| Crystal | System | Theory | Remark | Result |
|---|---|---|---|---|
| amorphous ternary oxide containing gallium and zinc in a mole ratio of 1 to 5 | Zn atom (bonded to 3 O; to 4 O without the defect; 3.59 Å from the defect) at interstitial H (charge -1; as H on metal; nearest metals Zn at 1.6 Å, Zn at 1.7 Å, Zn at 3.1 Å, Zn at 3.5 Å and Ga at 3.5 Å) | r²SCAN | such values missed their lab check; a learned potential made the glass; usually not the lowest form at this charge; includes a lasting rearrangement of the glass | quadrupole coupling C_Q of ⁶⁷Zn 52.8 MHz; field-gradient asymmetry η 0.36 |
| amorphous ternary oxide containing gallium and zinc in a mole ratio of 1 to 2 | Zn atom (bonded to 3 O; to 4 O without the defect; 2.28 Å from the defect) at an O vacancy holding two H (charge 0; as two H on metals; the missing O was bonded to 4 Zn; nearest metals Zn at 1.6 Å, Zn at 1.8 Å, Zn at 2.3 Å, Zn at 2.6 Å and Zn at 3.4 Å) | HSE06 on r2SCAN geometries | such values missed their lab check; a learned potential made the glass | quadrupole coupling C_Q of ⁶⁷Zn 46.3 MHz |